Simulation summary

Formula, Symmetry, Functional, Slope of the HSE06 band gap with pressure [meV per GPa], HSE06 gap's slope with the logarithm of the volume [eV]
Li2CN2, I4/mmm, "HSE06, on r2SCAN's cells", 29, -1.46